Compound	Case	Functional	Remark	Average transverse effective charge Z*_T of Ba [e]	Average transverse effective charge Z*_T of Hf [e]	Average transverse effective charge Z*_T of Zr [e]	Average transverse effective charge Z*_T of O [e]
Ba-doped tetragonal (P42/nmc) Hf0.5Zr0.5O2 with Ba on 3.12% of cation sites and compensating vacancies on 1.56% of O sites	epitaxially strained to the (001) plane of the polar phase at -2% biaxial strain, in its own lowest-energy orientation, single Zr16Hf15BaO63 SQS	r²SCAN+rVV10	the tetragonal cell is distorted, and is tetragonal only on average	2.82	5.26	5.40	-2.67